{"compound": "tetragonal NbZrTa2Si2", "space_group": "No. 107", "method": "r²SCAN+SOC", "heat of formation [eV/atom]": -0.64}
{"compound": "tetragonal As2CuO4", "space_group": "No. 130", "method": "DFT (r2SCAN)", "remark": "not the ground state", "heat of formation [eV/atom]": -1.06}